[r2SCAN+rVV10] bare Co(0001), reaction W(CO)6 → W(CO)5* + CO* (dissociative adsorption), 0.84 nm² cell: zero-point correction to the activation barrier (from the adsorbed state) = 0.04 eV, zero-point correction to the transition-state energy (relative to the separated reactants) = -0.02 eV, zero-point correction to the adsorption energy before reaction = -0.07 eV, zero-point correction to the reaction energy (from the separated reactants to the product) = -0.09 eV
[TASK on r2SCAN geometries] MgZnO2 (Pmc21) with Ge on 3.12% of the Zn sites (6.6×10²⁰ cm⁻³), ordered alloy, periodic array of neutral dopants, at the undoped r2SCAN lattice, site symmetry m, no spin-orbit coupling (remark: not checked against measurements; another form is close in energy, and other methods may prefer it): calculated mean energy of the second-lowest impurity band in the gap (above the valence band edge) = 1.77 eV, calculated bottom of the second-lowest impurity band in the gap (above the valence band edge) = 1.72 eV, calculated top of the second-lowest impurity band in the gap (above the valence band edge) = 1.78 eV, filling of the second-lowest impurity band in the gap = 100 %, share on Ge of the second-lowest impurity band in the gap = 25 %, share on Ge's neighbors of the second-lowest impurity band in the gap = 54 %